compound, case, functional, remark, result
Si vacancy near the pseudomorphic Si0.5Ge0.5/Si(001) interface, "depth 0.7 Å in Si (interface 1), 1 Ge + 3 Si coordination", r²SCAN, one site in one model; one charge is only metastable; the defect moves or rebonds away from this site; a nearby site is lower; a lower state of another sort isn't counted; the same calculation in HSE06 missed its lab check, (0/-1) charge transition level above the VBM of Si0.5Ge0.5 -0.45 eV
Si₂Ge≡Si• centre near the interface of SiO2 on Si0.5Ge0.5(001) pseudomorphically strained to Si, at a depth of 0.8 Å in the Si0.5Ge0.5 from interface 2, HSE06, one site in one model; this method failed its lab check on Si and SiC, "(0/-1) charge transition level above the VBM of Si0.5Ge0.5 0.41 eV; conduction band minimum of Si0.5Ge0.5 minus the (0/-1) charge transition level 0.32 eV; ε(0/-1) − E_VBM, a-SiO2 5.09 eV; separation between the amorphous SiO2 conduction-band edge and the 0/-1 trap level, EC − Et 2.38 eV"
"•Si≡(Ge,O,Si) dangling bond near the interface of the HfO2/SiO2/Si0.5Ge0.5(001) stack with the Si0.5Ge0.5 strained to Si", "Si0.5Ge0.5 side, 0.6 Å from interface 1, i.e. the upper (001) face of Si0.5Ge0.5 meeting SiO2", HSE06, one site in one model; one charge is only metastable; this method failed its lab check on Si and SiC, "(+1/0) charge transition level above the VBM of Si0.5Ge0.5 -0.01 eV; conduction band minimum of Si0.5Ge0.5 minus the (+1/0) charge transition level 0.75 eV; ε(+1/0) − E_VBM, a-SiO2 4.48 eV; separation between the amorphous SiO2 conduction-band edge and the +1/0 trap level, EC − Et 2.99 eV; ε(+1/0) − E_VBM, a-HfO2 3.70 eV; separation between the amorphous HfO2 conduction-band edge and the +1/0 trap level, EC − Et 1.86 eV"